Computed values

At the r²SCAN level, an In atom (bonded to 5 O; to 6 O without the defect; 3.52 Å from the defect) at an O vacancy (charge 0; the missing O was bonded to 1 Ga and 2 Zn; nearest metals Ga at 1.4 Å, Zn at 1.6 Å, Zn at 2.4 Å, Zn at 3.2 Å and In at 3.5 Å) in low-density amorphous InGaZnO$_4$ (5.24 g/cm³) (remark: such values missed their lab check, which had only other elements; a learned potential made the glass) shows a quadrupole coupling C_Q of ¹¹⁵In of -206 MHz and a field-gradient asymmetry η of 0.84.